DFT results

O vacancy with added Cl near the Al<sub>2</sub>O<sub>3</sub>/Al<sub>0.25</sub>Ga<sub>0.75</sub>N(0001) interface, 0.8 Å into the amorphous Al2O3 from interface 1, the Ga face, (0001), of Al0.25Ga0.75N against Al2O3; HSE (remark: one site in one model; not checked against measurements); binding energy of Cl relative to a free Cl atom (positive if bound), charge state +1 before and after binding 2.83 eV; E<sub>b</sub> vs. free Cl atom (E<sub>F</sub> = E<sub>c</sub> of Al<sub>0.25</sub>Ga<sub>0.75</sub>N, > 0 if bound) 1.43 eV